| Compound | Space group | Theory | Remark | Mixing energy relative to MnFeCo3Ni3 and MnFeCo3Pd3 in the C2/m structure [meV atom⁻¹] |
|---|---|---|---|---|
| triclinic PdNi2Co3FeMn | P-1 | HSE06 hybrid DFT | doubtful: it includes the strain energy of another functional's geometry | 15.91 |